Calculated properties

Rh in Fm-3m, Ti on Rh's site, 108-site supercell; r2SCAN; Ti site moment, m(Ti): 0.00 μ_B
amorphous multicomponent oxide with In, Ga and Zn cations in a mole ratio of 1:3:6, O atom (of a hydroxyl; neighbours Ga at 1.96 Å (which has 5 O), Zn at 2.00 Å (4 O); H at 0.976 Å; 0.98 Å from the defect) at interstitial H (charge +1; as a hydroxyl; nearest metals Ga at 2.4 Å, Zn at 2.6 Å, Zn at 2.6 Å, Ga at 2.8 Å and Zn at 3.1 Å), 1 eV broadening, energies calibrated against the measured ZnO peak; r2SCAN with half a core hole (remark: such values missed their lab check; a learned potential made the glass); O K-edge absorption onset at a cross section of 0.25 Mb: 533.66 eV; absorption-weighted mean photon energy ⟨E⟩ at the O K edge from 528 to 548 eV: 540.16 eV; X-ray absorption peak energy Ep (O K edge, 1st of 3 peaks): 535.8 eV; O K-edge XAS peak position (peak 2 of 3): 539.3 eV; photon energy at the 3rd of 3 O K-edge absorption maxima: 542.2 eV
bilayer of GaSe-type GaInTe2 (Te-Ga-In-Te from the bottom) in AbbA CbbC stacking, stacking order: bottom → top, anions: uppercase; optB86b-vdW (remark: not checked against measurements); valence-band maximum (VBM) vs. vacuum above the slab: -5.206 eV; CB edge position vs. top vacuum level: -4.409 eV
HZO (HfZrO4) in Pc, pair made of a Ga substitutional on Hf and an interstitial H atom, chemically ordered alloy, most stable configuration at every charge state; HSE06 (remark: not checked against measurements); Ω_rel at q = 0: 1.2 Å³; dE_f/dε for biaxial strain in the (001) plane, tension positive, q = 0: 4 meV/%; slope of defect formation energy vs. axial tensile strain, uniaxial stress in the [100] direction, q = 0: -59 meV/%
a single Nb adatom at a close-packed step of fcc Co(100); RPBE (remark: the same calculation in r2SCAN+rVV10 missed its lab check on metal adatoms; the adatom is metastable, as it's lower once it enters or rearranges the surface); energy change on adsorbing a free atom at the step's foot (negative if bound): -5.845 eV
amorphous HfO2 with 6.7 OH per nm², C atom (bonded to 3 H and Al; one of 2 alike) of intact adsorbed AlHMe2, coverage 0.84 per nm²; HSE06 ΔSCF on r2SCAN+rVV10 geometries (remark: not checked against measurements; one small patch, and a learned potential made the glass); core-level C 1s binding-energy shift (relative to C bonded to 3 H and Al in gaseous AlHMe2): -1.93 eV
PH3 on the θ-CuAl2(101) surface terminated by Al and Cu; rev-vdW-DF2 (remark: this method missed its lab check); chemisorption or physisorption energy (negative if bound): -0.60 eV
amorphous Ga-Zn oxide (Ga:Zn = 1:1), O atom (bonded to 1 Ga and 2 Zn; 3.95 Å from the defect) at an O vacancy (charge 0; the missing O was bonded to 3 Ga; nearest metals Ga at 1.6 Å, Ga at 1.7 Å, Ga at 2.4 Å, Zn at 3.0 Å and Zn at 3.4 Å); LAK on r2SCAN geometries (remark: such values missed their lab check; a learned potential made the glass); electric quadrupole coupling constant C_Q of the O-17 nucleus: 4.39 MHz
amorphous In2O3, O atom (bonded to 4 In; 3.92 Å from the defect) at an O vacancy with one H 2.1 Å away (charge -1; as H on metal; the missing O was bonded to 3 In; the metals nearest to the vacant site are In at 1.6 Å, In at 1.8 Å, In at 2.1 Å, In at 3.6 Å and In at 3.8 Å); r2SCAN (remark: not checked against measurements; a learned potential made the glass; it may ionize in a larger cell; metals trap two of the electrons, and in HSE06 such forms are almost never as stable as charge +1; without the cell's charged background, about 0.2 eV higher per unit of positive charge; with the core hole its sign may differ); initial-state O 1s core-level shift (CLS) from the mean O binding energy in the defect-free film: 0.47 eV; change in the atom's initial-state O 1s binding energy on introducing the defect: 0.03 eV
(0001)-oriented SiO2 in the α-quartz phase with an uncovered, siloxane-bridged surface, reaction WF6 → WF5* + F* (dissociative adsorption), periodic cell with a 1.44 nm² cross section; r2SCAN+rVV10 (remark: another bond may react more easily; may be largely strain); product bond length r(W–O) for the newly formed bond: 1.88 Å; product bond length r(F–Si) for the newly formed bond: 1.58 Å
Si–Si bond scission in SiF3-Si(SiH3)2GeH3 (SiGe cluster model) by aqueous F⁻, 3 extra explicit H2O, [etchant] = 1 M, associative pathway; ωB97M-V/SMD//B3LYP-D4 (remark: this method missed its lab check; in ωB97M-V/SMD it lies below a neighboring minimum, so is no barrier from that side); G_rel of the 4th TS (2 hydrogen transfers, 25 °C, zero at separated reactants): 0.7 kJ mol⁻¹
cubic Sc2O3 in Ia-3, F on O's site, net spin 1 μB at charge 0 and 0 μB at charge -1; DD-r2SCAN + one-dimensional multiphonon theory with HSE06 coupling (remark: such values missed their lab check badly, and real capture can be far faster); σn (direct multiphonon, 300 K, q = 0): 8.5e-16 cm²
gallium antimonide (GaSb) in F-43m, Si substituting for Sb at the Ga core of a 30° Shockley partial, Burgers vector 1/6⟨112⟩, line along ⟨110⟩, glide plane (111), core structure: glide set, with its core atoms paired along the line, one defect per 17.3 Å of line; HSE06 on r2SCAN geometries (remark: the same calculation in r2SCAN missed its lab check in Si; includes the potential of a charged line, which depends on the cell; an electronic state is unsure); dislocation binding energy for a Fermi level 0.1 eV above the valence band maximum, positive if attractive: 0.13 eV; dislocation binding energy for a Fermi level 0.69 eV above the valence band maximum, positive if attractive: -0.02 eV
wurtzite AlN in P63mc, Be on Al's site next to Y on Al's site, charge 0, spin 1/2, about C1 symmetry, nucleus: Al with 4 N at 1.84 to 1.94 Å, 1.94 Å from the atom with the most spin; r2SCAN on HSE06 geometries (remark: the isotropic part lacks core polarization); a_iso(²⁷Al): -19.1 MHz; ²⁷Al anisotropic hyperfine constant b (A∥ = a + 2b): 0.62 MHz
substitutional Si on the C site near the SiO2/4H-SiC(1-100) interface, on the 4H-SiC side, 5.6 Å from interface 2, site with 4 Si nearest neighbors; HSE06 (remark: one site in one model; one charge is only metastable; this method missed its lab check); optical transition level for charge +2 → +1 above EV of 4H-SiC: 0.11 eV; E_rel (q: +2 → +1, after the vertical transition): 0.31 eV; ΔQ (+2/+1): 1.3 amu^½ Å
amorphous GaZnO_x (Ga/Zn = 1/2), O atom (bonded to 2 Ga and 1 Zn; to 2 Ga and 2 Zn without the defect; 2.46 Å from the defect) at an O vacancy (charge +2; the missing O was bonded to 2 Ga and 2 Zn; nearest metals Zn at 2.1 Å, Ga at 2.5 Å, Ga at 2.6 Å, Ga at 2.6 Å and Zn at 2.7 Å); HSE06 on r2SCAN geometries (remark: such values missed their lab check; a learned potential made the glass); electric quadrupole coupling constant C_Q of the O-17 nucleus: 5.07 MHz
parallel bilayer of GaSe-type AlS on GaS in AbbA AbbA stacking, stacking listed bottom to top, anions in uppercase, layers strained to a common in-plane lattice constant; optB86b-vdW (remark: not checked against measurements); energy referenced to the AbbA BccB configuration: 62.43 meV per unit cell; spacing of the atomic planes bounding the van der Waals gap: 3.721 Å; potential step ΔV (upper minus lower vacuum): 10.0 mV
Ti2AlC in P63/mmc, V migration by the vacancy mechanism, starting from V on Al's site and a vacancy of Al, whose lowest pair has V moved to Ti's site; RPBE on r2SCAN geometries (remark: not checked against measurements; the host rearranges differently round the pair and the lone vacancy); solute–vacancy binding energy (positive = attractive): 0.27 eV
the gas-phase silylation SiH2I2 + SiHCl3 → SiH2ISiCl3 + HI; CCSD(T)//ωB97X-D3(BJ) (remark: not checked against measurements; its basis overbinds saddles with such heavy atoms, so the barrier is probably too low); Δ‡H at 298 K (singlet PES, referenced to separated reactants): 238.2 kJ mol⁻¹
amorphous In-Ga-Zn oxide (In:Ga:Zn = 1:2:1), O atom (neighbours Ga at 1.82 Å (which has 4 O), Ga at 1.87 Å (4 O), In at 2.27 Å (6 O); 2.66 Å from the defect) at an O vacancy (charge +2; the missing O was bonded to 2 Ga and 1 Zn; nearest metals Ga at 2.5 Å, Zn at 2.7 Å, Ga at 2.7 Å, Ga at 2.9 Å and Ga at 3.1 Å); r2SCAN with a full core hole (remark: such values missed their lab check; a learned potential made the glass); O K-edge NEXAFS onset shift referenced to the same atom without the defect: -0.28 eV; O K-edge absorption centroid shift relative to the same atom without the defect: -0.22 eV
4H-silicon carbide in P63mc, pair made of a Cl substitutional on C and a Sc substitutional on Si, 4H polytype, charge -1, spin 1/2, on the hexagonal site of C and the quasi-cubic site of Si, about C1 symmetry, nucleus: Cl with 2 Si at 2.14 to 2.38 Å and 1 Sc at 2.33 Å, part of the defect, 2.38 Å from the atom with the most spin; HSE06 (remark: the isotropic part lacks core polarization; in a test radical the isotropic part was over 25% off the all-electron value); Fermi contact term for ³⁵Cl: 45.9 MHz; anisotropic HFCC b for ³⁵Cl (A∥ = a_iso + 2b): 2.55 MHz
alpha-beryllia, diffusion of interstitial Hf, path: the lowest for long-range travel within one plane, charge +2; r2SCAN (remark: a rival form or path lies close; not checked against measurements); lowest principal value of the elastic dipole difference, saddle point minus orientation-averaged ground state (positive = expansive): -2.1 eV; intermediate principal component of the activation elastic dipole, saddle point minus orientation-averaged ground state (positive if it expands the crystal): -1.7 eV; highest principal value of the activation elastic dipole tensor (saddle point minus orientation-averaged ground state, positive for expansion): 21.7 eV
reaction WCl5(g) + 5/2 CH3OH(g) → W(s) + 5/2 HCHO(g) + 5 HCl(g); optB88-vdW//rev-vdW-DF2 (remark: this method missed its lab check, putting depositions too far uphill); ΔE_elec of reaction: 3.85 eV; ΔG at 200 °C with each gas at 1 bar: 0.71 eV; ΔG at 300 °C with each gas at 1 bar: 0.19 eV; ΔG at 400 °C with each gas at 1 bar: -0.33 eV
Al2O3 on (001)-oriented Ge, O atom (bonded to 2 Al at 1.88 to 1.93 Å and 1 Ge at 1.89 Å; 3.4 Å from the defect's centre; 1.2 Å into the amorphous Al2O3 from the interface) at a Ge dangling bond (backed by three Ge) with N in place of the Ge (charge 0; 1.1 Å into the Ge from the interface) in a stack; r2SCAN ΔSCF on HSE06 geometries (remark: atoms' shifts narrowly missed their lab check; one small model of the interface); change in the same atom's O 1s binding energy on introducing the defect: -0.16 eV